Simulation summary

When CrLi2Te2 (space group P-4m2) is calculated with PBE, the density is 4.032 g/cm³, the mean distance to the nearest neighbour is 2.760 Å, the lattice constant a is 4.457 Å, the lattice constant c is 6.658 Å and the mean distance from the Cr site to its 4 nearest neighbours is 2.745 Å.
We ran PBEsol on AuCuO2 (space group R-3m) and found that its density is 8.499 g/cm³, its mean distance to the nearest neighbour is 1.901 Å, its lattice constant a is 3.497 Å, its lattice constant c is 16.18 Å and its mean distance from the Au site to its 6 nearest neighbours is 2.210 Å.
When ScBi2FeO6 (space group C2/m) is calculated with PBEsol, the density is 8.055 g/cm³, the mean distance to the nearest neighbour is 2.003 Å, the lattice constant a is 5.957 Å, the lattice constant b is 5.502 Å, the lattice constant c is 7.735 Å and the β of the conventional cell is 91.14 °.
We ran PBEsol on Zn3CS (space group P3m1) and found that its density is 5.784 g/cm³, its mean distance to the nearest neighbour is 2.199 Å, its lattice constant a is 3.574 Å, its lattice constant c is 6.235 Å and its mean distance from the S site to its 3 nearest neighbours is 2.384 Å.
When CSiSn (space group Pm) is calculated with PBE, the density is 4.869 g/cm³, the mean distance to the nearest neighbour is 2.003 Å, the lattice constant a is 6.104 Å, the lattice constant b is 3.303 Å, the lattice constant c is 10.76 Å and the β of the conventional cell is 93.05 °.
When Hf2TiVO8 (space group P-42m) is calculated with PBE, the density is 7.678 g/cm³, the mean distance to the nearest neighbour is 1.914 Å, the lattice constant a is 5.088 Å, the lattice constant c is 4.878 Å and the mean distance from the V site to its 8 nearest neighbours is 2.200 Å.
We ran LDA on spinel zirconium(IV) nitride (remark: doubtful) and found that its density is 6.022 g/cm³. As measured, Zr3N4 (phase not stated) has a density of 5.9 g/cm³.
We ran PBE on Sr2HfRuO6 (space group P4/mcc) and found that its density is 6.939 g/cm³, its mean distance to the nearest neighbour is 2.144 Å, its lattice constant a is 5.683 Å and its lattice constant c is 8.161 Å.
When B6N5Sb (space group Cm) is calculated with rev-vdW-DF2, the density is 2.867 g/cm³, the mean distance to the nearest neighbour is 1.521 Å, the lattice constant a is 13.14 Å, the lattice constant b is 2.551 Å, the lattice constant c is 9.955 Å and the β of the conventional cell is 117.0 °.
We ran PBE on HfO4Te (space group Cmmm) and found that its density is 7.483 g/cm³, its lattice constant a is 7.031 Å, its lattice constant b is 7.064 Å and its lattice constant c is 3.307 Å.
We ran PBEsol on CaSrTiZrO6 (space group F-43m) and found that its density is 4.735 g/cm³, its mean distance to the nearest neighbour is 2.126 Å, its lattice constant a is 7.984 Å and its mean distance from the Ca site to its 12 nearest neighbours is 2.823 Å.
When InS2Ta (space group P-6m2) is calculated with PBEsol, the density is 7.368 g/cm³, the mean distance to the nearest neighbour is 2.539 Å, the lattice constant a is 3.276 Å, the lattice constant c is 8.725 Å and the mean distance from the Ta site to its 6 nearest neighbours is 2.451 Å.
When SeTeZr (space group P3m1) is calculated with PBE+D3(BJ), the density is 6.229 g/cm³, the mean distance to the nearest neighbour is 2.749 Å, the lattice constant a is 3.800 Å, the lattice constant c is 6.347 Å and the mean distance from the Zr site to its 6 nearest neighbours is 2.788 Å.
When Se2Te2WZr (space group P3m1) is calculated with PBE+D3(BJ), the density is 8.100 g/cm³, the mean distance to the nearest neighbour is 2.706 Å, the lattice constant a is 3.454 Å, the lattice constant c is 27.31 Å and the mean distance from the Zr site to its 6 nearest neighbours is 2.844 Å.
We ran PBEsol on GeO4Ti (space group Cmmm) and found that its density is 5.143 g/cm³, its mean distance to the nearest neighbour is 1.912 Å, its lattice constant a is 6.403 Å, its lattice constant b is 6.429 Å, its lattice constant c is 2.894 Å and its mean distance from the Ti site to its 6 nearest neighbours is 1.948 Å.
When Sn7Si5 (space group Cm) is calculated with r2SCAN, the density is 4.755 g/cm³, the mean distance to the nearest neighbour is 2.543 Å, the lattice constant a is 18.82 Å, the lattice constant b is 4.290 Å, the lattice constant c is 8.642 Å and the β of the conventional cell is 103.4 °.
When Au4BiPb (space group F-43m) (-0.8% biaxial strain in the (001) plane) is calculated with PBE, the density is 14.96 g/cm³, the mean distance to the nearest neighbour is 3.013 Å, the shortest distance from Au to its first shell of neighbours is 2.846 Å, the longest distance from Au to its first shell of neighbours is 2.881 Å and the strain normal to the (001) plane is 1.399 %.
When NaScO2 (space group I41/amd) is calculated with PBEsol, the density is 3.690 g/cm³, the mean distance to the nearest neighbour is 2.115 Å, the lattice constant a is 4.387 Å, the lattice constant c is 9.348 Å and the mean distance from the Na site to its 4 nearest neighbours is 2.208 Å.
We ran r2SCAN on AgLiS6Ta2 (space group Cmmm) and found that its density is 5.530 g/cm³, its mean distance to the nearest neighbour is 2.486 Å, its lattice constant a is 9.187 Å, its lattice constant b is 9.211 Å, its lattice constant c is 4.749 Å and its mean distance from the Ag site to its 4 nearest neighbours is 2.799 Å.
We ran PBEsol on arsenic (As) (space group Pm-3m) and found that its density is 6.366 g/cm³, its mean distance to the nearest neighbour is 2.694 Å, its lattice constant a is 2.694 Å and its mean distance from the As site to its 6 nearest neighbours is 2.694 Å. Measurements on As (grey, rhombohedral, R-3m) find a density of 5700 kg/m³.
We ran r2SCAN on C2N2Nb3V (space group R3m) and found that its density is 7.556 g/cm³, its mean distance to the nearest neighbour is 2.170 Å, its lattice constant a is 3.097 Å, its lattice constant c is 30.29 Å and its mean distance from the Nb site to its 6 nearest neighbours is 2.208 Å.
When NbO6Sr2Zr (space group P4/mmm) is calculated with PBE, the density is 5.409 g/cm³, the mean distance to the nearest neighbour is 2.215 Å, the lattice constant a is 4.117 Å, the lattice constant c is 8.249 Å and the mean distance from the Nb site to its 6 nearest neighbours is 2.045 Å.
When Ba2HfZrO6 (space group Fm-3m) (at 6 GPa) is calculated with PBE, the density is 7.341 g/cm³, the mean distance to the nearest neighbour is 2.251 Å and the mean distance from the Ba site to its 3 nearest neighbours is 2.947 Å.
When Cd4SSe3 (space group P4/mmm) is calculated with rev-vdW-DF2, the density is 6.697 g/cm³, the mean distance to the nearest neighbour is 2.770 Å, the lattice constant a is 3.978 Å, the lattice constant c is 11.26 Å and the mean distance from the Cd site to its 3 nearest neighbours is 2.794 Å.